Simulation summary

HfTaPtSe₆, selenium-site sulfur (S_Se) (next to 1 Hf and 2 Ta) in a sheet, 1/18 substitution by PBE → work function 4.75 eV
CoNiSi₂ in P2₁, (1 0 0) face, 4.5 Å slab by PBE → work function 4.73 eV
TaWTe4 in Cm, sheet, 1 layer by PBE+D3(BJ) → work function 4.86 eV
Pt3Se4Te2 in P3m1, sheet, 2 layers by PBE+D3(BJ) (remark: doubtful) → work function 4.82 eV